Calculated properties

An O atom (bonded to 4 In; 3.85 Å from the defect) at interstitial H (charge -1; as a hydroxyl; nearest metals Zn at 2.2 Å, In at 2.4 Å, In at 2.5 Å, In at 2.7 Å and In at 3.1 Å) in amorphous In-Zn mixed oxide with a molar In-to-Zn ratio of 5:1 was studied in r2SCAN (remark: such values missed their lab check; a learned potential made the glass; the structure isn't a minimum in HSE06; it may ionize in a larger cell; metals trap two of the electrons, and in HSE06 such forms are almost never as stable as charge +1; includes a lasting rearrangement of the glass), where its electric quadrupole coupling constant C_Q of the O-17 nucleus equals -2.80 MHz and its EFG asymmetry parameter η equals 0.71.
the Ge dangling bond backed by Ge_2O, with added NH2, in the interface region of Al2O3 on a Ge(001) substrate (0.8 Å into the Ge from interface 1, the upper (001) face of Ge against Al2O3) was studied in r2SCAN (remark: one site in one model; the site was built around H, so may be tight; a lower structure may be missing; the passivant also bonds to other atoms; not checked against measurements), where its ΔE_pass vs. N2 and H2 molecules, Fermi level at the Ge midgap (exothermic < 0) equals -1.78 eV and its ΔE_pass (from NH3, 1/2 H2 released, EF at Ge midgap, negative if exothermic) equals -0.79 eV.
the reaction CF* → C* + F* on Ru(0001) precovered with 3.9 CN per nm² (1.02 nm² cell) was studied in harmonic transition-state theory on RPBE//rev-vdW-DF2, where its log10 of the forward rate constant in s⁻¹ at 200 °C equals -1.1, its log10 of the forward rate constant in s⁻¹ at 300 °C equals 1.4, its log10 of the forward rate constant in s⁻¹ at 400 °C equals 3.1 and its log₁₀(k_−1/s⁻¹), reverse step, per site with θ = 1 for each reacting adsorbate, T = 300 °C equals 3.9.
N on O's site next to S on O's site in monoclinic HfO2 (P21/c) (in its lowest form at each charge) was studied in HSE06 (remark: not checked against measurements), where its ΔV_rel (q = +1, EF = EV) equals 6.9 Å^3, its charge-state +1 relaxation volume, Fermi level pinned to the conduction band edge equals 7.0 Å^3, its dE_f/dε_∥ ((001) biaxial strain, tension positive, charge state +1, EF = E_VBM) equals -240 meV/% and its rate of change of formation energy with axial tensile strain, stress applied along [100] only, charge +1, electron chemical potential at the valence band maximum equals -32 meV/%.
gaseous GaH(OH) (name: hydrido(hydroxo)gallium) was studied in G0W0@ωB97X-D3(BJ)//ωB97X-D3(BJ) (remark: not checked against measurements), where its binding energy of the occupied level numbered 7 from the HOMO, degenerate sets counted once equals 16.8 eV, its binding energy of the occupied level numbered 8 from the HOMO, degenerate sets counted once equals 26.6 eV and its binding energy of the occupied level numbered 9 from the HOMO, degenerate sets counted once equals 30.4 eV.
The ligand transfer O* + BBr3 → O-BBr2* + Br*, which hands Br to a top Zr atom (originally bonded to 6 O) on clean (-111) facet of m-ZrO2 (1.33 nm² cell) was studied in RPBE//r2SCAN+rVV10 (remark: not checked against measurements), where its E_ads before reaction (negative = bound) equals -1.46 eV.
The band of the antisymmetric Si-N stretch of NH2 bonded to two Si (mixed with the bend of NH bonded to two Si; 2 modes per cell) at the reacting site after the step N-MoF5* + NH3 → N-MoF4(NH2)* + HF (earlier: MoF6 binds at N-H and loses F as HF; one surface proton had also moved) on β-Si3N4(0001) with 6.0 NH2 and 6.0 NH per nm² (1.5 nm² cell) was studied in rev-vdW-DF2 (remark: such values missed their lab check in r2SCAN+rVV10; the product may have lower forms; less sure, as it couples to atoms that were held), where its mean harmonic wavenumber weighted by IR intensity equals 725 cm⁻¹.
Within PBEsol ΔSCF on r2SCAN+rVV10 geometries, a Br atom (bonded to Ge of the surface; one of 2 alike) of reacted Br2 (split into 2 × Br (on Ge)) on pristine p(2×2)-reconstructed Ge(100) with buckled dimers (coverage 0.78 per nm²) (remark: its lab check passed, but had no case like this; other products may be lower) is found to have a binding energy Eb of the bromine 3d5/2 level with respect to the vacuum level of the surface without adsorbates (calibrated to one measured line) of 73.37 eV.
gaseous TiCl4(py) (name: tetrachloro(pyridine)titanium) was studied in ωB97M-V//ωB97X-D3(BJ), where its ΔE_relax (cation, neutral geometry → cation geometry) equals -0.92 eV and its E(anion//anion) − E(anion//neutral) equals -0.52 eV.
Within r2SCAN ΔSCF on r2SCAN+rVV10 geometries, a surface Zn atom (bonded to 3 O, and to C of the adsorbate; 1.1 Å below the adsorbate-free surface's top heavy atom; one of 2 alike) beside adsorbed InCp (with a ligand detached from its metal) on pristine am-InGaZnO4 surface (coverage 0.86 per nm²) (remark: its lab check passed, but had no case like this; one small patch, and a learned potential made the glass; partly dissociated, with a bond stretched by over 18%) is found to have a Zn 2p3/2 chemical shift referenced to the substrate's own Zn 2p3/2 line of 0.11 eV, a ΔBE_initial(Zn 2p3/2) vs. substrate peak of 0.23 eV and a ΔBE_final(Zn 2p3/2) vs. substrate peak of -0.12 eV.
Within ωB97M-V/C-PCM//B3LYP-D4, the wet-etch scission of the Si-O bond in the silicon oxynitride cluster Si(NH2)(OH)2-OSiH3 by 2 × HF (3 further explicit waters, etchant at 1 mol/L, its parts already together, an alternative to the lowest path found, associative path) (remark: this method missed its lab check) is found to have a Gibbs energy of activation at 25 °C taken as the largest increase from the reactants or any preceding minimum of 42.5 kJ/mol.
Within LAK with a full core hole on r2SCAN geometries, an O atom (neighbours Ga at 1.85 Å (which has 4 O), Ga at 1.88 Å (5 O), In at 2.30 Å (6 O), In at 2.44 Å (6 O)) in amorphous In-Ga mixed oxide with a molar In-to-Ga ratio of 3:1 (defect-free, quenched sample 8, 1 eV broadening, energy scale calibrated to ZnO's measured peak) (remark: not checked against measurements; a learned potential made the glass) is found to have an O K-edge absorption cross section at the 1st of 4 peaks of 1.22 Mb, an O K-edge XANES peak height (absolute cross section, 2nd of 4 peaks) of 0.68 Mb, an O K-edge NEXAFS cross section at the 3rd of 4 maxima of 0.82 Mb and a cross section at the 4th of 4 maxima in the O K-edge XANES of 0.38 Mb.
Ta on Al's site in wurtzite AlN (P63mc) (charge +1, 1 unpaired electron, no free-carrier scattering, 1e20 defects/cm³, averaged over directions) was studied in HSE06 (partly with r2SCAN force constants) + T-matrix and Boltzmann transport (remark: the same calculation in r2SCAN missed its lab check on dopants that give free carriers; the defect's scattering is probably a little low; leaves out scattering by the defect's spin or reorientation; from a small supercell, whose images affect the defect strongly; the force constants are rough), where its relative reduction in κph (300 K) equals 70 % and its extra thermal resistivity at T = 300 K equals 6.9 m K/kW.
Within DD-RSH-CAM, Au on Ga's site in zinc-blende GaSb (F-43m) is found to have a nearest-neighbour distance dNN of Au (neighbour: Sb), charge 0 of 2.62 Å, a displacement of Au from the lattice site in charge state 0 of 0.01 Å, a nearest-neighbour distance dNN of Au (neighbour: Sb), charge -1 of 2.62 Å, a displacement of Au from the lattice site in charge state -1 of 0.01 Å, a nearest-neighbour distance dNN of Au (neighbour: Sb), charge -2 of 2.62 Å and a displacement of Au from the lattice site in charge state -2 of 0.01 Å.
The germanium-tin pair (Ge_Si–Sn_Si) in alpha-quartz SiO2 (charge -1, spin 1/2, about C1 symmetry, nucleus: Si with 4 O at 1.58 to 1.63 Å, 3.34 Å from the atom with the most spin) was studied in r2SCAN on HSE06 geometries (remark: a lower, rearranged state exists; the isotropic part lacks core polarization), where its ²⁹Si isotropic hf coupling (Axx + Ayy + Azz)/3 equals -13.6 MHz and its anisotropic HF interaction constant b for ²⁹Si (defined by A∥ = a + 2b) equals -0.76 MHz.
Within r2SCAN, H_i in a-In-Sn-O (In:Sn = 5:1) (remark: a learned potential made the glass; not checked against measurements) is found to have a site-to-site standard deviation of the minimum single-hop proton migration barrier to another O, q = +1 of 0.16 eV.
A freestanding 1.12-nm-thick (111)-oriented thin film of RuAl (Pm-3m, #221) (13 atomic layers, both faces Al-terminated, with 6.5 O atoms/nm² adsorbed in an ordered layer on the top face, 300 K, current along [10-1]) was studied in r2SCAN (remark: not checked against measurements), where its ballistic electrical conductance per unit transverse length equals 11.0 G₀/nm, its ballistic conductance per unit cross-sectional area equals 0.759 ×10¹⁵ S/m², its ballistic conductance per unit area relative to bulk equals 0.557, its conductivity relative to bulk at the same constant relaxation time equals 0.302 and its ballistic conductance relative to the clean film along the same crystal direction equals 1.06.
Within r2SCAN + T-matrix and Boltzmann transport, chromium incorporated on the magnesium sublattice in B1 MgO (neutral, 4 unpaired electrons) (remark: this method missed its lab check; leaves out scattering by the defect's spin or reorientation; may not be converged in the phonon mesh) is found to have a critical defect density nc for a 10% loss of lattice thermal conductivity (LTC) at 300 K of 2.5e+19 cm⁻³ and a critical defect density nc for a 50% loss of lattice thermal conductivity (LTC) at 300 K of 5.2e+20 cm⁻³.
Within ωB97M-V/C-PCM//B3LYP-D4, the attack of aqueous HF that severs the Zn–O bond of Zn(OH)(H2O)2–OSn(OH)3 (a molecular model of indium, gallium, zinc or tin oxides such as IGZO or ITO) (3 further explicit waters, etchant at 1 mol/L, a path on which the metal first binds the new group) (remark: this method missed its lab check; includes the metal's uptake of water; the metal may hold too few waters; forms with a further bridge, which can be much lower, were left out) is found to have a ΔG of the reactant complex vs. separated reactants (25 °C) of -122.4 kJ/mol, a ΔG‡(TS1) vs. separated reactants (Zn–F formation, 25 °C) of -112.1 kJ/mol, a Gibbs free energy of TS2 (Zn–O bond cleavage) relative to the separated reactants at 25 °C of -92.2 kJ/mol and a ΔG of the product complex vs. separated reactants (25 °C) of -111.5 kJ/mol.
the gas-phase protolysis Si(CH3)3(N(CH3)2) + CH3CH2OH → Si(CH3)3(OCH2CH3) + HN(CH3)2 was studied in r2SCAN-D4//ωB97X-D3(BJ), where its enthalpy of reaction at 298 K equals -53.4 kJ/mol.
The etch reaction 1/2 Y2O3(s) + 3 HCl(g) + 2 CH3CN(g) → YCl3(CH3CN)2(g) + 1.5 H2O(g) of bulk Y2O3 crystal (Ia-3) was studied in r2SCAN+rVV10, where its overall ΔE per removed atom equals -1.07 eV.
The boron-fluorine pair (B_C–F_i) in 4H-SiC (4H polytype, charge -1, spin 1/2, on the quasi-cubic site of C, about Cs symmetry, nucleus: Si with 3 C at 1.88 to 1.90 Å and 1 B at 1.91 Å, 1.91 Å from the atom with the most spin) was studied in DD-PBE0 on HSE06 geometries (remark: this charge is never the stable one; the isotropic part lacks core polarization), where its ²⁹Si isotropic hf coupling (Axx + Ayy + Azz)/3 equals -28.1 MHz and its anisotropic HF interaction constant b for ²⁹Si (defined by A∥ = a + 2b) equals -10.2 MHz.
Within LAK on r2SCAN geometries, an O atom (bonded to 1 Ga and 2 Zn; 2.65 Å from the defect) at an O vacancy holding one H (charge +1; as H on metal; the missing O was bonded to 1 Ga and 3 Zn; nearest metals Zn at 1.7 Å, Zn at 2.1 Å, Zn at 2.2 Å, Ga at 3.0 Å and Zn at 3.4 Å) in amorphous Ga-Zn mixed oxide with a molar Ga-to-Zn ratio of 1:5 (remark: such values missed their lab check; a learned potential made the glass) is found to have an electric quadrupole coupling constant C_Q of the O-17 nucleus of 4.16 MHz.
Within PBEsol, the band of the antisymmetric C-H stretch of CH3 bonded to N (4 modes per cell) at the reacting site after the step SiMe3(NMe2) → SiMe3* + NMe2* on bare Cu(110) (1.1 nm² cell) (remark: not checked against measurements; the product may have lower forms) is found to have an out-of-plane IR intensity per cell of 27 km/mol.
Within B3LYP-D4/C-PCM, the Si-O bond-breaking step in the acid hydrolysis of borosilicate glass by aqueous H3O⁺ (cluster model SiF3-OB(OH)2) (3 further explicit waters, etchant at 1 mol/L, associative path) (remark: this method missed its lab check; probably too high, as the hydronium must stay beside the bond) is found to have an increase in Gibbs energy at 25 °C across the pair of points setting the barrier in ωB97M-V of 52.2 kJ/mol.
Within DLPNO-CCSD(T)/CBS//B3LYP-D4 plus ωB97M-V/SMD solvation, Si–Si bond oxidation in SiF3-SiH2SiH3 (Si cluster model) by aqueous HO2⁻ (3 further explicit waters, etchant at 1 mol/L, multistep oxidation) (remark: this method missed its lab check; another path, with a much lower barrier, may be taken instead) is found to have a Gibbs energy of activation at 25 °C taken as the largest increase from the reactants or any preceding minimum of 75.7 kJ/mol and a base-10 logarithm of the per-bond Eyring rate in s⁻¹ at 25 °C and an etchant concentration of 1 mol L⁻¹ of -0.5.
Within TASK, interstitial oxygen near the interfaces of a HfO2/SiO2 bilayer dielectric on Si(110) (0.7 Å into the amorphous SiO2 from interface 1, the upper (110) face of Si against SiO2, bonded to 2 Si at charge 0, bonded to 2 Si at charge -2) (remark: one site in one model; its rebonding leaves an atom further out short of a bond; the defect moves or rebonds away from this site; its depth differs with its charge; the same calculation in HSE06 missed its lab check) is found to have a disproportionation energy U_eff for 2 D^q → D^(q+1) + D^(q−1), q = -1 of -3.07 eV.
Se on Si's site next to interstitial Cl in diamond cubic Si (Fd-3m) (charge 0, spin 1/2, about Cs symmetry, nucleus: Si with 3 Si at 2.33 to 2.36 Å and 1 Se at 2.46 Å, with the most spin, mean of 2 alike) was studied in DD-PBE0 on HSE06 geometries (remark: probably depends on the cell's size; sensitive to the k-mesh), where its spin density integrated over the atom's Voronoi cell equals 0.057 electrons.
Within ωB97X-D3(BJ), the post-reaction complex of the ligand exchange WH3F3 + BH3 → WH4F2 + BH2F in the gas phase (singlet) is found to have a boron–fluorine distance for the bond that the reaction forms of 1.35 Å and a Mayer bond order (MBO) of the B–F bond created during the reaction of 1.12.
A C atom (in C2H5; bonded to 3 H and C, and to Co of the surface) of the adsorbed product of the step ZnEt* → Zn* + Et* (earlier: ZnEt2 dissociates at its bond to Et) on clean (0001) surface of cobalt (coverage 1.19 per nm²) was studied in r2SCAN+rVV10 (remark: the product may have lower forms), where its distance from C to its nearest bonded H neighbour equals 1.09 Å, its largest bond length d(C–H) equals 1.13 Å, its C-C bond distance equals 1.53 Å, its r(C_ads–Co_surf) equals 2.39 Å and its height z (z = 0 at the top heavy atom of the adsorbate-free surface) equals 2.5 Å.
Within PBEsol, the band of the umbrella of CH3 bonded to Si (3 modes per cell) at the reacting site before the step SiMe3* → SiMe2* + Me* (earlier: SiMe3(NMe2) dissociates at its bond to NMe2) on clean (111) surface of iridium (1.0 nm² cell) (remark: not checked against measurements) is found to have an out-of-plane IR intensity per cell of 3.6 km/mol.
the ZrSSe-on-HfSe2 bilayer, AbC AbC stacked, with the ZrSSe layer ordered S-Zr-Se upward (sites lettered from the bottom, anions in capitals, strained to a common lattice) was studied in rev-vdW-DF2 with spin-orbit coupling (remark: not checked against measurements; rough, as the gap is nearly or fully closed), where its theoretical electronic band gap equals 0.12 eV.